Simulation summary

crystal; space group; system; method; result
Pt5Te7; P3m1; -; r2SCAN+D4; formation energy from the elements -0.2 eV atom⁻¹
Ti3Tl2B4; P-3m1; -; DFT-r2SCAN; volume per atom 13 Å³ per atom
BaIrIn4; Pmma; -; DFT-r2SCAN; "density 8.51 g cm⁻³; E_hull (compound itself excluded from the hull) 2 meV/atom; cohesive energy (E_coh) 3.61 eV atom⁻¹; Fermi-level density of states 0.29 per eV per atom"
ordered Rb0.5Na0.25Li0.25CaI3; C2/m; -; r2SCAN+rVV10; "density 3.71 g cm⁻³; cohesive energy (E_coh) 3.26 eV atom⁻¹"
Ni2Mo3O12; Pbcn; -; r2SCAN+U; magnetic moment per atom 0.0 μ_B/atom
(100)-oriented ordered Cs0.5Rb0.5Si surface; C2/c; -; band alignment in G0W0 (on r2SCAN's bands); "quasiparticle ionisation energy (IE) from G_0W_0 2.99 eV; EA (G0W0, most stable surface) 0.60 eV"
(100)-oriented BaAs2N4 surface; I422; -; DFT-r2SCAN; "semilocal ionization energy 6.02 eV; electron affinity at the semilocal level 2.95 eV"
Na2Li2Sr2CaSi2N6; Cm; -; HSEsol; "computed direct gap E_g^dir 3.49 eV; computed E_g^SOC 3.19 eV; density 3.48 g cm⁻³; E_hull (compound itself excluded from the hull) 53 meV/atom"
RbCrTe2; R-3m; -; r2SCAN+rVV10; bulk elastic modulus 38 GPa
KBiO3; C2/m; no spin; r2SCAN+rVV10; formation energy from the elements -1.3 eV atom⁻¹
Zr26N27; Fm-3m; -; DFT (LDA); bulk elastic modulus 275 GPa
Ti4NbOs; C2/m; -; DFT-r2SCAN; "density 8.05 g cm⁻³; E_hull (compound itself excluded from the hull) 24 meV/atom; cohesive energy (E_coh) 5.82 eV atom⁻¹; Fermi-level density of states 1.15 per eV per atom"
indium(II) selenide; Pnnm; H_i center; the study of a defect (r2SCAN+rVV10, against HSE06's band edges); defect formation energy for a midgap Fermi level, minimized over the allowed atomic chemical potentials 1.46 eV
AlGe2As; P222_1; -; r2SCAN+rVV10; magnetic moment per atom 0.0 μ_B/atom
ordered HfTe0.5Se1.5; P-3m1; -; r2SCAN+rVV10; volume per atom 27 Å³ per atom
Nb5Pd4Au6; P4_2/n; -; DFT-r2SCAN; magnetic moment per atom 0.0 μ_B/atom